Calculated properties

r²SCAN gives a neutral Cu interstitial in Na2O (space group Fm-3m) (48-atom cell) a largest displacement of a host atom of 1.160 Å.

GGA-PBEsol gives a neutral Se interstitial in Se (space group P3121) (27-atom cell) a largest displacement of a host atom of 1.146 Å.

GGA-PBE gives C$_{i}^{0}$ in omega-phase zirconium (calculated in a cell of 36 atoms) a largest displacement of a host atom of 0.187 Å.

r²SCAN gives C$_{i}^{0}$ in B27 titanium monosilicide (calculated in a cell of 32 atoms) a largest displacement of a host atom of 0.175 Å.

GGA-PBEsol predicts that a neutral H interstitial in Cr2CGe MAX phase (space group P63/mmc) (32-atom cell) has a largest displacement of a host atom of 0.124 Å.

GGA-PBEsol predicts that Cu$_{i}^{0}$ in CdO (cadmium oxide) (space group #44) (-1% biaxial strain in the (110) plane, 32-atom supercell) has a largest displacement of a host atom of 0.913 Å.

GGA-PBEsol gives a neutral O interstitial in GeSi2N4 (space group I-42d) (28-atom cell) a largest displacement of a host atom of 0.518 Å.

LDA gives Li$_{i}^{0}$ in Si$_{11}$Sn (space group #146) (calculated in a cell of 48 atoms) a largest displacement of a host atom of 0.087 Å.

GGA-PBEsol gives a neutral O vacancy (next to 1 Sb) in Na2LiSbO4 (space group P-6m2) (under -1% of biaxial strain in the (0001) plane (on the ordered crystal's own axes), 32-atom cell) a largest displacement of a host atom of 0.168 Å.

PBE+D3(BJ) gives a neutral H interstitial in BiF5 (space group I4/m) (24-atom cell) a largest displacement of a host atom of 0.420 Å.

r²SCAN gives a neutral O interstitial in ScIn3AlN5 (space group R3m) (30-atom cell) a largest displacement of a host atom of 0.626 Å.

GGA-PBE predicts that N$_{Si}^{0}$ in ZnSiN$_2$ (zinc silicon nitride) (space group #156) (calculated in a cell of 36 atoms) has a largest displacement of a host atom of 0.361 Å.